Calculated properties

- SrNbOsGa [F-43m, no. 216]: PET-MAD-S 1.6+D3(BJ) (machine-learned potential) (remark: without LO-TO splitting) highest zone-center phonon frequency 224 cm⁻¹
- ordered Ba0.5Ca0.5S [R-3m, no. 166], +1.6% isotropic strain within the (0001) plane: DFT-PBEsol (remark: without LO-TO splitting) highest zone-center phonon frequency 237 cm⁻¹